Calculated properties

A freestanding sheet of rhombohedral B4N3P in R-3m (thickness of 3 layers) was studied in LDA (remark: doubtful), where its ionization energy equals 6.05 eV.
A sheet of MoSeTe in P63mc (3 layers) was studied in PBE+D3(BJ) (remark: doubtful), where its ionization energy equals 3.61 eV.
Within rev-vdW-DF2, the (110) surface of chalcopyrite LiInTe2 in I-42d (9.2 Å film) is found to have an ionization energy of 5.74 eV.
Within HSE06@PBE, the (10-10) surface of 2H-GaAs (thickness t = 3.5 Å) is found to have an ionization energy of 5.66 eV. When GaAs (F-43m) is measured, the ionisation energy is 5.5 eV (sum of gap and electron affinity).
Within PBEsol, the (11-20) surface of InGaZnO4 in R3m (4.9 Å film) is found to have an ionization energy of 5.76 eV.
The (100) surface of BeAgGaS3 in P-1 (14.6 Å film) was studied in HSE06@PBE, where its ionization energy equals 6.83 eV.
Within PBE, the (11-20) surface of rhombohedral In2PAs in R3m (thickness t = 4.3 Å) is found to have an ionization energy of 5.25 eV.
Within RPBE, the (11-20) surface of trigonal AlGaN2 in P3m1 (thickness t = 9.4 Å) is found to have an ionization energy of 5.68 eV.
Within PBE, the (11-20) surface of rhombohedral Ga5P3As2 in R3m (thickness t = 5.9 Å) is found to have an ionization energy of 5.25 eV.
Within PBE, the (11-20) surface of K2ClBr in R-3m (9.0 Å film) is found to have an ionization energy of 5.65 eV.
Within rev-vdW-DF2, a sheet of Sb4Se3Te3 in P2/m (1 layer) is found to have an ionization energy of 5.24 eV.
The (001) surface of alpha-cristobalite GeO2 in P41212 (thickness t = 7.2 Å) was studied in PBEsol, where its ionization energy equals 8.07 eV.
The (11-20) surface of wurtzite ZnTe in P63mc (6.4 Å film) was studied in LDA, where its ionization energy equals 5.67 eV. When ZnTe (phase not stated) is measured, the ionisation energy is 5.76 eV (photothreshold).
The (0001) surface of trigonal CO2 in P3121 (thickness t = 4.6 Å) was studied in PBE0@PBE, where its ionization energy equals 11.06 eV.
Within PBE, the (111) surface of fluorite-type PbF2 (thickness t = 6.9 Å) is found to have an ionization energy of 6.58 eV.
Within PBEsol, the (010) surface of Sc2GaN3 in Immm (4.5 Å film) is found to have an ionization energy of 4.00 eV.
Within HSE06, a (11-20) film of CdSiP2 (about 8 Å thick (on the ordered crystal's own axes), with Sb for the outermost P) is found to have an ionization energy of 5.17 eV.
Within PBE0@PBE, the (11-20) surface of trigonal ZnMgSe2 in P3m1 (thickness t = 8.3 Å) is found to have an ionization energy of 7.11 eV.
The (11-20) surface of ScYAlN3 in P3m1 (6.3 Å film) was studied in PBE, where its ionization energy equals 3.30 eV.
The (010) surface of La2ScInO6 in P21/c (11.7 Å film) was studied in PBEsol, where its ionization energy equals 5.71 eV.
Within LDA, the (100) surface of monoclinic AlIn2Cu3O6 in C2/m (thickness t = 7.1 Å) is found to have an ionization energy of 5.90 eV.
Within PBE, a slab cut parallel to the (11-20) plane of Na2HCl (film thickness ~7 Å, {110}-oriented with respect to the parent cubic axes, Br in place of the outermost Cl) is found to have an ionization energy of 5.05 eV.
The (0001) surface of α-quartz SiO2 in P3221 (9.2 Å film) was studied in PBE+D3(BJ), where its ionization energy equals 8.47 eV. As measured, SiO2 (amorphous) has an ionisation energy of 9.4 eV.
The (11-20) surface of InAlSb2 in R3m (4.5 Å film) was studied in PBEsol, where its ionization energy equals 5.03 eV.